DFT results

r²SCAN gives a Zn atom (bonded to 4 O; 3.88 Å from the defect) at interstitial H (charge -1; as H on metal; nearest metals Ga at 1.6 Å, Zn at 2.9 Å, Zn at 3.1 Å, Ga at 3.2 Å and Zn at 3.4 Å) in amorphous Ga-Zn mixed oxide with a molar Ga-to-Zn ratio of 1:2 (remark: not checked against measurements; a learned potential made the glass; usually not the lowest form at this charge; without the cell's charged background, about 0.2 eV higher per unit of positive charge; with the core hole its sign may differ) an initial-state Zn 1s core-level binding energy shift relative to the Zn average in the defect-free film of -0.57 eV and an initial-state ΔBE(Zn 1s) vs. the same atom without the defect of -0.07 eV. r²SCAN predicts that S bound to the Si vacancy in TiSi2 (titanium disilicide) in Cmcm (lowest-energy Si site, S coordinated by 8 Si and 4 Ti) (remark: not checked against measurements; includes the vacancy's move to another kind of site) has an interstitial S–vacancy binding energy without zero-point correction (positive = attractive) of 4.71 eV and a vacancy trapping energy of interstitial sulfur with zero-point correction (positive when trapping is favorable) of 4.74 eV. r²SCAN gives an O atom (bonded to 2 Ga and 1 Zn; 3.38 Å from the defect) at interstitial H (charge -1; as H on metal; nearest metals Ga at 1.7 Å, In at 2.1 Å, Zn at 3.5 Å, Ga at 3.6 Å and Ga at 3.8 Å) in amorphous phase of In-Ga-Zn-O with 1:2:1 cation stoichiometry (remark: such values missed their lab check; a learned potential made the glass; usually not the lowest form at this charge; includes a lasting rearrangement of the glass) a NQCC C_Q for ¹⁷O of 6.07 MHz and an electric field gradient asymmetry parameter of 0.16. r²SCAN gives LiF (lithium fluoride) in Fm-3m (under (001)[110] shear, all other stress components relaxed) a true stress in shear at 21% strain of 10.5 GPa, a true stress in shear at 23.3% strain of 10.6 GPa, a true stress in shear at 24.5% strain of 10.6 GPa, a true stress in shear at 26.2% strain of 10.4 GPa and a true stress in shear at 28% strain of 10.0 GPa. rev-vdW-DF2 predicts that an ordered monolayer of the thiol C11H24OS (R-SH → RS* + H*, R = 11-hydroxyundecyl, H* on a surface anion) on uncovered (110) surface of SnO2 with the rutile structure (molecular coverage 4.66 nm⁻², 2 per periodic cell) (remark: this kind of calculation missed its lab check; sensitive to the slab's thickness) has a molecular layer thickness, taken as the vertical distance from the uncoated surface's top atom to the layer's top atom, H not counted of 14.1 Å. HISS predicts that a Si dangling bond (backed by three N) with P in place of the Si near the interface of SiO2 on Si3N4 (model 2) (d_int = 2.3 Å (in a-Si3N4, from interface #1)) (remark: one site in one model; a metastable level in HSE06; the defect moves or rebonds away from this site; its depth differs with its charge; the same calculation in HSE06 missed its lab check) has a thermodynamic charge-state transition energy (-1/-2) measured from the valence band top of amorphous Si3N4 of 3.48 eV. rev-vdW-DF2 predicts that adsorbed NO on Al/Cu-terminated η2-CuAl(001), axes b < c < a (simulation cell of 1.23 nm² in the surface plane) has a φ (coverage 0.8 nm⁻²) of 4.32 eV and an adsorbate Bader charge, averaged over the adlayer, at 0.8 adsorbates/nm² of -2.18 e. r2SCAN+rVV10 predicts that Re2 cluster on defective freestanding 1L-MoS2, with 1 of every 16 top-face S atoms missing (most stable horizontal arrangement) (remark: the flat form isn't level) has a shortest Re-Re distance in the cluster of 2.26 Å, a closest contact with a surface S atom of 2.33 Å, a net Bader charge of the cluster of 0.48 e, a μ_spin(cluster), Hirshfeld of 1.3 Bohr magnetons and an E_adh, frozen free-cluster reference (positive = bound) of 6.46 eV. optB88-vdW//rev-vdW-DF2 gives Al(CH3)2Cl adsorbed on Al-terminated RuAl(100) carrying 3.1 preadsorbed C5H5 per nm² (simulation cell of 1.61 nm² in the surface plane) (remark: the same calculation in rev-vdW-DF2 missed its lab check on clean surfaces) a ΔE_ads (negative for stable adsorption) of -0.99 eV. harmonic transition-state theory on rev-vdW-DF2 predicts that the reaction Ru(EtCp)2* → Ru(EtCp)* + (EtCp)* on Ru(0001) precovered with 3.8 CO per nm² (simulation cell of 1.59 nm² in the surface plane) (remark: this method missed its lab check on clean surfaces' barriers; any barrier to entering the layer is left out; the saddle is mainly another motion than the bond's breaking; may be too fast, as any rise to the separated fragments isn't counted) has a log10(s_r) at 300 °C, with s_r the reactive sticking coefficient without blocking by the layer of -0.6. ωB97M-V//ωB97X-D3(BJ) gives the In(CH3)3·HN(CH3)2 adduct preceding gas-phase protolysis to In(N(CH3)2)(CH3)2 and CH4 (spin-zero state) (remark: not checked against measurements) a H(298 K) − ΣH(free reactants, 298 K) of -78.3 kJ/mol. HSE06 predicts that In-on-Si substitutional defect near the amorphous SiO2/amorphous InGaZnO4 heterointerface (0.2 Å from interface 1 in a-SiO2, coordinated by 4 O) (remark: one site in one model; involves a charge at which the stack's own anions bond to each other; a charge may be bound only by the small cell; this method missed its lab check) has a thermodynamic charge-state transition energy (+1/0) measured from the valence band top of amorphous InGaZnO4 of 0.26 eV, an E_CBM(a-InGaZnO4) − ε(+1/0) of 2.36 eV, a thermodynamic charge-state transition energy (+1/0) measured from the valence band top of amorphous SiO2 of 0.66 eV and an E_CBM(a-SiO2) − ε(+1/0) of 6.82 eV. RPBE//r2SCAN+rVV10 gives the reaction F(g) → F(surface) on initially bare Si(111), with adatoms and rest atoms (2×2), after adsorbing 2.6 F per nm² (1.53 nm² cell) (remark: r2SCAN+rVV10 missed its lab check on metals; a rebuilt layer, which a real surface needn't reach) a mean reaction energy between zero coverage and this coverage of -5.44 eV. optB88-vdW//rev-vdW-DF2 gives Si2H6* scission to SiH3SiH2* + H* over Ni-terminated δ-phase Ni2Si (100) (lattice axes b < a < c) carrying 2.9 preadsorbed PF3 per nm² (simulation cell of 1.05 nm² in the surface plane) (remark: the same calculation in rev-vdW-DF2 missed its lab check on clean surfaces' barriers; the layer rearranges into a higher form than its reference, and a lower one may exist) a reverse activation barrier from the separately adsorbed products of 0.18 eV, an energy of the activated complex relative to the reactant in the gas phase of -2.51 eV and a ΔE_a,app (covered − clean), with gas-phase reference states of 0.16 eV. transition-state theory on r2SCAN+rVV10 gives one Kr atom in a-Si:H (10% H, H12Si108 cell) (at one cell's bottleneck, in a ring of 16 Si atoms, centred 1.36 Å from the nearest atom of the undisturbed glass, closest contact Kr to H 2.31 Å) (remark: not checked against measurements; a learned potential made the glass; uncertain by an order of magnitude or more; a real film may be far more permeable) a log10 of that cell's dilute-gas permeability in mol/(m s Pa) at 25 °C of -56.7, a log10 of that cell's dilute-gas permeability in mol/(m s Pa) at 200 °C of -41.1 and a log10 of that cell's dilute-gas permeability in mol/(m s Pa) at 400 °C of -33.1. LAK on r2SCAN geometries gives an O atom (bonded to 3 Ga; 3.62 Å from the defect) at interstitial H (charge +1; as a hydroxyl; nearest metals Ga at 2.4 Å, Zn at 2.4 Å, Ga at 3.0 Å, Zn at 3.1 Å and Zn at 3.5 Å) in amorphous Ga-Zn mixed oxide with a molar Ga-to-Zn ratio of 1:1 (remark: such values missed their lab check; a learned potential made the glass) a NQCC C_Q for ¹⁷O of 3.91 MHz. TASK on r2SCAN geometries gives tellurium-doped diamond (Fd-3m, 0.781% of C sites substituted, 1.4×10²¹ cm⁻³) (neutral impurities periodically arranged on sites of 3m symmetry, undoped crystal's r2SCAN cell dimensions, no spin-orbit interaction) (remark: not checked against measurements; another form is close in energy, and other methods may prefer it) a conduction-band velocity normalised to the undoped value, after correction for supercell folding, at the energy to which one electron per dopant would fill the band of 0.93, a spectral weight of the unfolded conduction band at the level corresponding to one electron per dopant of 74 %, a relative Te weight in conduction-band states at the one-electron-per-dopant filling level of 10 % and a contribution of the replaced host atom to the conduction band before doping, at the Fermi level for one electron per dopant of 0.8 %. HSE06 on r2SCAN geometries gives an O atom (bonded to 3 Ga; 2.68 Å from the defect) at an O vacancy holding one H (charge +1; as H on metal; the missing O was bonded to 1 In and 2 Ga; nearest metals Ga at 1.6 Å, In at 2.3 Å, Ga at 2.7 Å, Ga at 2.9 Å and Ga at 3.2 Å) in amorphous In-Ga mixed oxide with a molar In-to-Ga ratio of 1:5 (remark: such values missed their lab check; a learned potential made the glass; includes a lasting rearrangement of the glass) a NQCC C_Q for ¹⁷O of 4.21 MHz. ωB97X-D3(BJ) predicts that the transition structure for RhH(OH)Cl3 formation from RhCl3 and H2O by gas-phase oxidative addition (triplet channel) has a d(O–H) of the breaking bond of 1.68 Å, a MBO of the breaking O–H bond of 0.17, a forming Rh–O bond length of 1.95 Å, a MBO(Rh···O) for the bond being formed of 0.83, a forming Rh–H bond length of 1.53 Å and a MBO(Rh···H) for the bond being formed of 0.74. r²SCAN gives W-site Bi in amorphous WSi2 (average over sites) (remark: not checked against measurements; a learned potential made the glass; some hops don't start from their lowest state; some hops differ from the host atom's; sites were chosen for an easy hop of the host's atom) an energy gained on bringing a W vacancy from far away to a neighbouring site of 1.19 eV. HISS predicts that an O vacancy near the interface of Hf0.5Zr0.5O2/SiO2 on Si(001) (1.7 Å into the amorphous Hf0.5Zr0.5O2 from interface 2, the first interface of SiO2 with Hf0.5Zr0.5O2, at a site bonded to 3 Hf) (remark: one site in one model; not converged with the cell's size; a lower structure may be missing; the same calculation in HSE06 missed its lab check) has an effective correlation energy U_eff at charge state +1 of -0.08 eV. PBEsol on rescaled r2SCAN geometries gives an unsupported (0001) film with a thickness of 1.28 nm, made of WC (tungsten carbide) in P-6m2 (9 atomic layers, W-terminated on both sides, ordered F adlayer of 6.8 atoms/nm² on the top surface) (remark: not checked against measurements) a [E(slab + n F) − E(slab) − (n/2) E(F2)]/n without ZPE of -3.86 eV. HSE06 predicts that the (Ca_Al + Ga_Al) complex in corundum (aluminum oxide) (charge 0, spin 1/2, about C1 symmetry, nucleus: O with 2 Al at 1.87 to 1.93 Å, 1 Ga at 1.93 Å and 1 Ca at 2.15 Å, 2.18 Å from the atom with the most spin) has a ¹⁷O A_iso of -61.0 MHz, a ¹⁷O anisotropic HFCC A_aniso (A∥ = A_iso + 2A_aniso) of -61.2 MHz, a C_Q(¹⁷O) of -5.28 MHz, an asymmetry parameter η of 0.31, a Voronoi spin population of the atom of 0.364 electrons and a s-projected spin magnetization within the atom's PAW sphere of 0.010 electrons. r2SCAN+rVV10 on r2SCAN geometries gives a-SiOₓ, x = 1.75, with a single Ir interstitial (net charge 0, mean of the cells) (remark: not checked against measurements; the glass is a bond-switching model) a migration energy barrier to a distance of 10 Å, referenced to the lowest site of 3.17 eV.